formula & system & theory & remark & cell length a [Å] & length of lattice vector b [Å] & length of lattice vector c [Å] & cell volume divided by the number of formula units [Å³] & max(abs(α − 90°), abs(β − 90°), abs(γ − 90°)) [degrees] \\
\hline
Sc/F co-substituted rutile TiO2 (1 Ti-site Sc and 1 O-site F per 8 f.u.) & stress-free Imm2 phase, lowest-energy configuration sampled, parent rutile axes ordered a ≤ b & DFT-LDA & not checked against measurements & 4.574 & 4.574 & 2.962 & 30.98 & 1.1 \\